[PET-OMAD-S (machine-learned potential)] monoclinic TaNbO5 (space group P2/m): volume per atom = 17.5 A^3/atom
[DFT-PBEsol] ilmenite potassium metaantimonate(10-11), 9.1 Å film: E_vac − E_VBM = 4.73 eV
[optB88-vdW] orthorhombic ZrSnS4(110) (space group Imma), 10.3 Å film (remark: doubtful: it includes the strain energy of another functional's geometry): specific surface energy = 0.46 J/m^2
[DFT-r2SCAN] ThCr2Si2-type BaPd2As2 (space group I4/mmm), neutral As vacancy, 25-atom cell, from the pure elements (remark: doubtful: it includes the strain energy of another functional's geometry): ΔEf = 0.77 eV
[DFT-PBE] anti-Ruddlesden-Popper Sr4Sb2O (space group I4/mmm), (100) surface, 12.3 Å film: work function φ = 2.93 eV
[MACE-MPA-0 (machine-learned potential)] orthorhombic TlInZr2O6 (space group Amm2): volume per atom = 21.1 A^3/atom
[DFT-PBEsol] MgZn5O6 (space group P31m), (10-10) surface, 14.6 Å film: conduction band minimum below the vacuum level = 4.88 eV
[DFT-PBE] rhombohedral InAlSbBi (space group R3m) (remark: doubtful): Hill-averaged shear modulus GH = 19.96 GPa, VRH-averaged elastic modulus E = 50.89 GPa, C11 = 67.39 GPa, C12 = 25.86 GPa, C13 = 19.69 GPa, C33 = 73.95 GPa
[vdW-DF-cx] Laves phase KBi2 (remark: doubtful: the k-mesh, or the interpolation on it, may be too coarse): average DOS within approximately ±0.4 eV of the Fermi level = 0.293 states/eV per atom
[DFT-r2SCAN] orthorhombic AlB3Sb2As2 (space group Cmm2) (remark: doubtful: so small a gap may close between the k-points): calculated bandgap energy = 0.02 eV
[rev-vdW-DF2] NaLiGaH2, (110) film, about 8 Å thick (on the ordered crystal's own axes), with Ag for the outermost Na: average DOS within approximately ±0.2 eV of the Fermi level = 0.077 states/eV per atom
[vdW-DF-cx] tetragonal GeCSi6O16 (space group P-4): calculated bandgap energy = 5.42 eV
[PBEsol+D3(BJ)] orthorhombic GeSiO4(100) (space group Cmmm), 15.3 Å film: E_vac − E_VBM = 7.92 eV
[DFT-PBE] tetragonal iron(II) chloride (FeCl2) (space group P4_2/mnm), (100) facet, 5.9 Å film (remark: not the ground state): work function φ = 5.58 eV
[DFT-PBEsol] cubic argentous oxide(111), 5.4 Å film: average distance from each atom to its closest neighbor = 2.045 Å, vertical distance between the film's topmost and bottommost nuclei = 4.171 Å, minimum atomic pair distance r_min = 2.017 Å
[DFT-r2SCAN] monoclinic ScBAs2 (space group Cm), neutral O_{i}, 36-atom cell, from the pure elements (remark: doubtful: it includes the strain energy of another functional's geometry): ΔEf = -2.87 eV
[DFT-PBE] orthorhombic indium bismuthide (InBi) (space group Immm): average DOS within approximately ±0.4 eV of the Fermi level = 0.477 states/eV per atom
[DFT-PBEsol] monoclinic In2Ga2AlP5 (space group Cm): mh* (harmonic average over directions) = 0.216 m₀
[PBE+D3(BJ)] trigonal Ti2S2Se (space group P-3m1) (remark: doubtful): average DOS within approximately ±0.2 eV of the Fermi level = 0.674 states/eV per atom
[DFT-r2SCAN] rhombohedral Au5CuSn6 (space group R-3), neutral V_{Au} (site 3 of 3), 24-atom cell: average DOS within approximately ±0.4 eV of the Fermi level = 0.349 states/eV per atom
[PET-OMat-S (machine-learned potential)] rhombohedral Ge4SnSiN8 (space group R3m): polycrystalline transverse sound velocity = 4.972 km/s, θD from the mean sound velocity = 747.1 K
[MACE-MPA-0 (machine-learned potential)] Pd4Ni2SnGe2 (space group Pm): ΔHf = -0.45 eV/atom
[DFT-PBEsol] hexagonal Ge3C (space group P-6m2): volume per atom = 17.4 A^3/atom
[DFT (LDA)] rhombohedral Ag3AuS2(0001) (space group R32), 11.0 Å film: E_vac − E_VBM = 5.86 eV